We ran DFT (r2SCAN) on Ta$_8$Ni$_3$C in #89 and found that its enthalpy of formation is -0.2 eV atom⁻¹.
When TiWRhAl$_3$ in #38 is calculated with GAM, the enthalpy of formation is -0.4 eV atom⁻¹.
We ran DFT (r2SCAN) on MgLi$_2$SnSe$_4$ in #82 and found that its enthalpy of formation is -1.1 eV atom⁻¹.
We ran DFT (r2SCAN) on SrSe$_3$ in #7 and found that its enthalpy of formation is -1.1 eV atom⁻¹.
We ran hybrid DFT (HSE06) on AlB2-type HfB2 in P6/mmm and found that its enthalpy of formation is -1.1 eV atom⁻¹. Measurements on it find a formation enthalpy of -334.7 kJ/mol, or -1.156 eV/atom (hexagonal, 298 K).
When CuIn$_2$AsS$_2$ in #119 is calculated with DFT (r2SCAN), the enthalpy of formation is -0.5 eV atom⁻¹.
When Ca$_2$RhNiGe$_2$ in #115 is calculated with AM05, the enthalpy of formation is -0.6 eV atom⁻¹.
When KAgTe in #189 is calculated with DFT (LDA) (remark: doubtful: it includes the strain energy of another functional's geometry), the enthalpy of formation is -0.5 eV atom⁻¹.
When CuAlSnS$_4$ in #82 is calculated with DFT (r2SCAN), the enthalpy of formation is -0.8 eV atom⁻¹.
When SrMgSi$_4$ in #191 is calculated with MS1, the enthalpy of formation is 0.1 eV atom⁻¹.
We ran DFT (LDA) on Al$_8$NP$_7$ in #115 (remark: doubtful: it includes the strain energy of another functional's geometry) and found that its enthalpy of formation is -0.7 eV atom⁻¹.
We ran rVV10 on Y$_3$Pd$_2$Zn in #123 (remark: doubtful: it includes the strain energy of another functional's geometry) and found that its enthalpy of formation is -0.7 eV atom⁻¹.
When Ir$_2$SnPb$_3$ in #224 is calculated with hybrid DFT (HSE06), the enthalpy of formation is 0.0 eV atom⁻¹.
When Hf$_5$Mg in #123 is calculated with TM, the enthalpy of formation is 0.1 eV atom⁻¹.
When BaScIn$_2$ in #123 is calculated with vdW-DF-cx (remark: doubtful: it includes the strain energy of another functional's geometry), the enthalpy of formation is -0.5 eV atom⁻¹.
We ran DFT (r2SCAN) on Zr$_2$MoPd in #123 and found that its enthalpy of formation is -0.4 eV atom⁻¹.